GGA-PBEsol predicts that monoclinic Bi4P3Se (Pm) has a computed VBM–CBM gap of 0.00 eV. DFT-LDA gives tetragonal V2Ni (I4/mmm) a computed VBM–CBM gap of 0.00 eV. HSE gives MgAl2Se4 (I-42m) a computed VBM–CBM gap of 3.08 eV. HSE gives orthorhombic Nb5VCoCu (Pmm2) a computed VBM–CBM gap of 0.00 eV. DFT-LDA predicts that BaYCo4P4 (P4/mmm) (at 3 GPa) has a computed VBM–CBM gap of 0.00 eV. GGA-PBEsol predicts that FeBiO4 (I41/a) (at 6 GPa) has a computed VBM–CBM gap of 0.00 eV. HSE06+D3(BJ) predicts that triclinic C26H12S8 (P-1) has a computed VBM–CBM gap of 2.09 eV. M05-2X gives tetragonal AuAlS2 (P4_2/m) a computed VBM–CBM gap of 6.76 eV. GGA-PBEsol gives monoclinic AgCdSbS4 (C2) (ordered I-4 structure) a computed VBM–CBM gap of 0.97 eV. PBE0 gives rhombohedral Li2KAsI6 (R-3) a computed VBM–CBM gap of 4.11 eV. MS-B86bl predicts that trigonal GaB5P6 (P3m1) (-3% isotropic strain within the (10-10) plane) has a computed VBM–CBM gap of 0.00 eV. r²SCAN predicts that monoclinic ordered Zr0.5Ti0.5SnS4 (C2/m) has a computed VBM–CBM gap of 0.51 eV. vdW-DF2 gives tetragonal Hf4ZrBN4 (I4/m) a computed VBM–CBM gap of 0.00 eV. HSE predicts that chalcopyrite cadmium germanium arsenide has a computed VBM–CBM gap of 0.45 eV. As measured, it has a band gap of 0.53 eV (0 K). HSE predicts that orthorhombic Cu3ClI2 (Imm2) has a computed VBM–CBM gap of 2.46 eV. B3LYP gives triclinic Al6PAs2Sb3 (P1) (cell parameters taken from Ga6PAs2Sb3) a computed VBM–CBM gap of 1.87 eV.